First-principles data

Task: estimate the harmonic transition-state theory on RPBE//rev-vdW-DF2 result for the reaction Ru(dmbd)(CO)3* → Ru(CO)3* + dmbd* on Ru(0001) precovered with 7.5 NH per nm² (1.59 nm² cell, dmbd: 2,3-dimethylbutadiene) (remark: a lower path may have been missed; only an estimate, as no saddle converged; may be too fast, as any rise to the separated fragments isn't counted).
Answer: log10 of the reactive sticking coefficient at 300 °C, neglecting site blocking by the layer -14.0

Task: estimate the harmonic transition-state theory on optB88-vdW//rev-vdW-DF2 result for the reaction SiH4* → SiH3* + H* on Mo(110) precovered with 3.6 Br per nm² (1.12 nm² cell) (remark: the same calculation in rev-vdW-DF2 missed its lab check on clean surfaces' barriers).
Answer: log10 of the reactive sticking coefficient at 300 °C, neglecting site blocking by the layer 0.0

Q: What does harmonic transition-state theory on r2SCAN+rVV10//rev-vdW-DF2 give for RhCl(CO)2* dissociation to Rh(CO)2* + Cl* on Cl/Rh(111) with an initial coverage of 6.0 Cl atoms/nm² (surface cell area 1.01 nm²) (remark: the same calculation in rev-vdW-DF2 missed its lab check on clean surfaces' barriers; any barrier to entering the layer is left out; no saddle, and the path may rise further; the slab's lower magnetic state isn't used; may be too fast, as any rise to the separated fragments isn't counted)?
A: The log10 of the reactive sticking coefficient at 300 °C, neglecting site blocking by the layer is -4.0.